First-principles data

NiZnSe2 in R-3m, (11-20) surface, 5.4 Å film by DFT-r2SCAN → near-Fermi-level density of states (DOS, window half-width ≈ 0.2 eV) 0.653 states/eV per atom
Au$_{3}$In in I4/mmm, #139, (100) surface plane, 4.1 Å film by PBE+D3(BJ) (remark: doubtful) → near-Fermi-level density of states (DOS, window half-width ≈ 0.2 eV) 0.264 states/eV per atom
CoNiSi$_{2}$ in P2$_{1}$, #4, (001) surface plane, 8.9 Å film by optB86b-vdW → near-Fermi-level density of states (DOS, window half-width ≈ 0.2 eV) 0.511 states/eV per atom
Pd, (111) surface plane, 13.4 Å film by DFT-PBEsol → near-Fermi-level density of states (DOS, window half-width ≈ 0.2 eV) 2.208 states/eV per atom
MgCuAl2 in Cmcm, (001) surface, 3.5 Å film by DFT-PBEsol → near-Fermi-level density of states (DOS, window half-width ≈ 0.2 eV) 0.775 states/eV per atom
NbP in P-6m2, #187, (11-20) surface plane, 8.2 Å film by DFT-PBEsol → near-Fermi-level density of states (DOS, window half-width ≈ 0.2 eV) 0.514 states/eV per atom
HfSi2, (110) film, about 11 Å thick, with Ti for the outermost Hf by DFT-PBE (remark: doubtful) → near-Fermi-level density of states (DOS, window half-width ≈ 0.2 eV) 0.355 states/eV per atom
Rh, film, in (111) orientation,, about 11 Å thick, with Pt for the outermost Rh by DFT (LDA) → near-Fermi-level density of states (DOS, window half-width ≈ 0.2 eV) 1.245 states/eV per atom
Ta$_{3}$Ge$_{2}$Si$_{4}$, film, in (001) orientation,, about 13 Å thick ({0001} on the underlying hexagonal axes), with Pt for the outermost Si by SCAN → near-Fermi-level density of states (DOS, window half-width ≈ 0.2 eV) 0.562 states/eV per atom
ZrTiCoSi$_{2}$ in I-4m2, #119, (100) surface plane, 3.8 Å film by DFT-r2SCAN → near-Fermi-level density of states (DOS, window half-width ≈ 0.2 eV) 0.473 states/eV per atom, DOS spin polarization near E$_{F}$ -22.67 %, largest single-site spin moment (m$_{max}$) 0.488 Bohr magnetons
WGeSi in Cmmm, #65, (010) surface plane, 12.1 Å film by DFT-r2SCAN → near-Fermi-level density of states (DOS, window half-width ≈ 0.2 eV) 0.394 states/eV per atom
EuGe2-type CaSi$_{2}$ by DFT-PBE → near-Fermi-level density of states (DOS, window half-width ≈ 0.2 eV) 0.181 states/eV per atom, average Fermi velocity 6.348 10⁵ m/s